DFT results

tetragonal AlMnFe$_2$ (I4mm), 2p core orbital of manganese, reference: ferromagnetic MnP, in space group 62
functional: DFT (r2SCAN)
binding energy relative to the Fermi level: 638.55 eV
core-level shift: -0.15 eV
core-level binding energy shift due to initial-state effects: -0.50 eV
screening correction to the initial-state core-level shift: 0.35 eV

trigonal In$_2$Zn$_3$S$_6$ (P3m1), electrons in the conduction band
functional: r2SCAN + spin-orbit coupling
remark: The undoped crystal's own electrons and holes change the coefficient by 10 μV/K or more up to 10¹⁸ per cm³ at 600 K and up to 10¹⁹ at 900 K, and the second set's often at heavier doping and lower temperature too. Those values hang on the gap, and on giving electrons and holes the same relaxation time. r2SCAN usually makes a gap too narrow. HSE06 gives these bands a gap of 0.74 eV
thermoelectric power (TEP) at room temperature with doping of 1e+18 per cubic centimetre: -278 μV/K
thermoelectric power (TEP) at room temperature with doping of 1e+19 per cubic centimetre: -115 μV/K
thermoelectric power (TEP) at room temperature with doping of 1e+20 per cubic centimetre: -31 μV/K

rhombohedral SrGeB$_2$O$_6$ (R$\bar{3}$), 300 K
functional: DFT (r2SCAN)
frequency below which phonons contribute 50% of κ$_L$: 72 1/cm
frequency below which phonons contribute 90% of κ$_L$: 198 1/cm

monoclinic VZn$_2$O$_4$ (C2/m), 300 K
functional: r2SCAN+U
100 × F$_{cubic}$/F$_{harmonic}$ at classical thermal displacements: 17
percentage contribution of four-phonon processes to the scattering of heat-carrying phonons: 16
percentage of lattice thermal conductivity from wave-like tunnelling: 14

orthorhombic YO$_4$N (Pcca), mobile holes (h⁺)
functional: r2SCAN + spin-orbit coupling
thermoelectric power (TEP) at room temperature with doping of 1e+18 per cubic centimetre: 771 μV/K
thermoelectric power (TEP) at room temperature with doping of 1e+19 per cubic centimetre: 573 μV/K
thermoelectric power (TEP) at room temperature with doping of 1e+20 per cubic centimetre: 375 μV/K
thermoelectric power (TEP) at room temperature with doping of 1e+21 per cubic centimetre: 178 μV/K

SnNbS2 (P63/mmc)
functional: DFT (r2SCAN)
plasma frequency: 4.3 eV
rms Fermi velocity √⟨v_F²⟩: 0.75 ×10⁶ m/s
electronic density of states N(E$_F$) for both spin directions: 0.27 per eV per atom
total e–ph coupling constant: 0.55
transport electron-phonon coupling constant: 0.59
λ$_{tr}$-weighted median phonon energy: 9.6 meV

orthorhombic TaAgK$_2$S$_4$ (Fddd), electrons in the conduction band
functional: HSE06 + spin-orbit coupling
thermoelectric power (TEP) at room temperature with doping of 1e+18 per cubic centimetre: -652 μV/K
thermoelectric power (TEP) at room temperature with doping of 1e+19 per cubic centimetre: -454 μV/K
thermoelectric power (TEP) at room temperature with doping of 1e+20 per cubic centimetre: -265 μV/K
thermoelectric power (TEP) at room temperature with doping of 1e+21 per cubic centimetre: -104 μV/K

rhombohedral RuSr$_3$LiO$_6$ (R$\bar{3}$c), 300 K
functional: DFT (r2SCAN)
a-axis κ$_{ph}$ within one 100 nm crystallite: 2.4 W m-1 K-1
intragrain lattice thermal conductivity along b for a grain size of 100 nm: 2.4 W m-1 K-1
κ$_L$ ∥ c (within one 100 nm grain): 2.7 W m-1 K-1

rhombohedral MgMnC$_2$O$_6$ (R$\bar{3}$), 300 K
functional: r2SCAN+U
median free path ℓ of the phonons that carry heat: 18 nm
median group speed of heat-conducting phonon modes: 3.5 km s⁻¹
median relaxation time of heat-carrying phonons: 4.8 ps

Zr2Ni2GaBi (I-42d)
functional: DFT (r2SCAN)
average second-order on-site IFC of Zr atoms: 175 N/m
average second-order on-site IFC of Ni atoms: 140 N/m
average second-order on-site IFC of Ga atoms: 116 N/m
average second-order on-site IFC of Bi atoms: 189 N/m

orthorhombic HgCu$_2$GeSe$_2$S$_2$ (Fmm2)
functional: r2SCAN + spin-orbit coupling
remark: The undoped crystal's own electrons and holes change the coefficient by 10 μV/K or more up to 10¹⁸ per cm³ at 300 K, up to 10¹⁹ at 600 K and up to 10²⁰ at 900 K, and the second set's often at heavier doping and lower temperature too. Those values, of which some even have their sign reversed, hang on the gap, and on giving electrons and holes the same relaxation time. r2SCAN usually makes a gap too narrow. HSE06 gives these bands a gap of 0.81 eV
ratio of a-axis electrical conductivity to relaxation time at room temperature without doping: 0.031 ×10¹⁸ per Ω m s
ratio of a-axis electrical conductivity to relaxation time at 600 K without doping: 0.55 ×10¹⁸ per Ω m s
ratio of a-axis electrical conductivity to relaxation time at 900 K without doping: 1.9 ×10¹⁸ per Ω m s
undoped electrical conductivity over relaxation time along the b axis at room temperature: 0.035 ×10¹⁸ per Ω m s
undoped electrical conductivity over relaxation time along the b axis at 600 K: 0.60 ×10¹⁸ per Ω m s
undoped electrical conductivity over relaxation time along the b axis at 900 K: 1.9 ×10¹⁸ per Ω m s

monoclinic SnPdSe$_4$ (C2/m), mobile holes (h⁺)
functional: r2SCAN + spin-orbit coupling
remark: The undoped crystal's own electrons and holes change the coefficient by 10 μV/K or more up to 10¹⁹ per cm³ at 300 K, up to 10¹⁹ at 600 K and up to 10²⁰ at 900 K, and the second set's often at heavier doping and lower temperature too. Those values, of which some even have their sign reversed, hang on the gap, and on giving electrons and holes the same relaxation time. r2SCAN usually makes a gap too narrow. HSE06 gives these bands a gap of 0.32 eV
thermoelectric power (TEP) at 600 K with doping of 1e+18 per cubic centimetre: -13 μV/K
thermoelectric power (TEP) at 600 K with doping of 1e+19 per cubic centimetre: 32 μV/K
thermoelectric power (TEP) at 600 K with doping of 1e+20 per cubic centimetre: 103 μV/K